First-principles data

When O$_{6}$SiSnZn$_{2}$ [R3] is calculated with rev-vdW-DF2 (remark: doubtful), the hole mass (harmonic mean over directions) is 2.181 m_e.
We ran AM05 on Li$_{2}$SSnTe$_{3}$Zn [Cm] (remark: doubtful) and found that its hole mass (harmonic mean over directions) is 0.696 m_e.
When Lu$_{2}$NbO$_{8}$Ta [I-4] is calculated with DFT (PBEsol), the hole mass (harmonic mean over directions) is 1.902 m_e and the highest zone-centre vibration of the computed cell is 797.2 cm⁻¹.
We ran DFT (PBEsol) on BaHfPb2O6 [P4mm] (remark: doubtful: two programs disagree under PBEsol) and found that its hole mass (harmonic mean over directions) is 1.052 m_e.
We ran DFT (PBEsol) on SrCu2Te2 [P-3m1] and found that its hole mass (harmonic mean over directions) is 0.190 m_e.
We ran DFT (r2SCAN) on CaHfN$_{2}$ [I4$_{1}$/amd] and found that its hole mass (harmonic mean over directions) is 0.588 m_e.
When GeLuNO$_{2}$ [Imma] is calculated with DFT (PBEsol), the hole mass (harmonic mean over directions) is 0.683 m_e.
We ran r2SCAN+rVV10 on Rb3YI6 [R-3] and found that its hole mass (harmonic mean over directions) is 0.941 m_e.
When CaPdH6 [R-3m] is calculated with DFT (PBEsol), the hole mass (harmonic mean over directions) is 0.308 m_e, the shear modulus (Hill average) is 29.40 GPa, the Young's modulus (Hill average) is 72.08 GPa, the elastic constant C11 is 89.88 GPa and the elastic constant C12 is 23.03 GPa.
When Bi$_{3}$S$_{6}$Sc [R-3] is calculated with DFT (PBEsol), the hole mass (harmonic mean over directions) is 0.842 m_e.
When AsCuLi$_{2}$S$_{4}$ [I-42m] is calculated with PBEsol+D3+SOC (remark: doubtful), the hole mass (harmonic mean over directions) is 1.197 m_e.
When Sn4AsI2Br3 [C2/m] is calculated with mBEEF, the hole mass (harmonic mean over directions) is 0.160 m_e.
We ran DFT (PBEsol) on AlInN$_{4}$Sc$_{2}$ [R-3m] and found that its hole mass (harmonic mean over directions) is 0.628 m_e, its shear modulus (Hill average) is 123.6 GPa, its Young's modulus (Hill average) is 310.8 GPa, its elastic constant C11 is 407.3 GPa and its elastic constant C12 is 134.3 GPa.
We ran DFT (LDA) on FeGa$_{6}$Ru [Pmn2$_{1}$] and found that its hole mass (harmonic mean over directions) is 0.758 m_e.
When HgK$_{2}$P$_{2}$Rb$_{2}$ [R-3m] is calculated with HLE17, the hole mass (harmonic mean over directions) is 2.515 m_e.
When CaScLiS3 [C2/m] is calculated with r2SCAN+rVV10, the hole mass (harmonic mean over directions) is 0.634 m_e.